{"compound": "Cr9Ga3SrO19", "space_group": "P63/mmc", "method": "r2SCAN+U", "formation energy from the elements [eV per atom]": -2.4}